| Crystal | Space group | System | Method | Remark | Result |
|---|---|---|---|---|---|
| SnTi₂ZrS₈ | No. 156 | - | HSE06+D3(BJ) | - | calculated maximum gap around the Fermi energy 1.152 eV; calculated occupied-unoccupied gap 1.152 eV |
| Ba5AgZn4 | P4/mmm | (110) surface, 11.3 Å film | DFT-r2SCAN | - | WF 2.44 eV |
| Cu₆PdPt | No. 123 | neutral palladium antisite on the platinum site (Pd_Pt), supercell size: 32 atoms, reference: pure elements | vdW-DF-cx | doubtful: it includes the strain energy of another functional's geometry | energy of formation 0.13 eV |
| Ni₃V₂ | No. 63 | - | DFT (LDA) | - | electronic density of states near the Fermi level (within about 0.2 eV) 1.457 states/eV per atom; largest local spin magnetic moment μ_spin 0.001 Bohr magnetons |
| Y8NSe3S3 | R-3m | - | r2SCAN+SOC | - | electronic density of states near the Fermi level (within about 0.4 eV) 0.352 states/eV per atom |
| GaFe₈Sc₃ | No. 8 | - | DFT-r2SCAN | - | electronic density of states near the Fermi level (within about 0.4 eV) 0.710 states/eV per atom; spin polarisation in the vicinity of the Fermi level -36.87 %; largest local spin magnetic moment μ_spin 2.539 Bohr magnetons |
| Zn₃CdSe₃Te | No. 156 | - | DFT-r2SCAN | - | ΔE_f -0.70 eV atom⁻¹ |
| Sc₃MgS | No. 221 | - | DFT-HSE06 | - | bulk modulus B_0 74 GPa |
| CaPd6Bi | P4/mmm | Sc substituting for Ca, 1 in 4 | DFT-PBEsol | - | unit-cell edge length a 4.045 Å; c 8.065 Å; average distance from the dopant site to its 12 nearest neighbors 2.811 Å; per-atom volume change ΔV/V_0 -1.007 % |
| SrCrNiP2 | F222 | - | WC | - | electronic density of states near the Fermi level (within about 0.4 eV) 0.648 states/eV per atom |
| Sc2Fe3Cu | P63/mmc | (10-10) surface, 12.5 Å film | r2SCAN+rVV10 | - | WF 3.44 eV |
| Fe₁₁Si₅ | No. 221 | antimony-for-silicon substitution (Sb_Si) (site 2 of 3), doped with 20% antimony | DFT (LDA) | - | electronic density of states near the Fermi level (within about 0.4 eV) 0.925 states/eV per atom; spin polarisation in the vicinity of the Fermi level 12.34 %; net spin magnetic moment per cell 12.54 Bohr magnetons; largest local spin magnetic moment μ_spin 2.493 Bohr magnetons |
| RuCoCu | P-3m1 | (10-10) surface, 4.5 Å film | DFT-r2SCAN | - | electronic density of states near the Fermi level (within about 0.2 eV) 0.969 states/eV per atom; spin polarisation in the vicinity of the Fermi level -4.84 %; largest local spin magnetic moment μ_spin 1.941 Bohr magnetons |
| V₃B₂ | No. 127 | lithium-for-vanadium substitution (Li_V) (12-fold site), 1/18 substitution | DFT (LDA) | doubtful: it includes the strain energy of another functional's geometry | substitution energy 2.08 eV |
| Ag₄La₃Ba | No. 123 | - | BEEF-vdW | - | electronic density of states near the Fermi level (within about 0.4 eV) 1.093 states/eV per atom |
| L21 AlCu₂Mn | - | (110) facet, 6.2 Å thick layer | DFT-r2SCAN | - | surface formation energy 1.58 J m⁻² |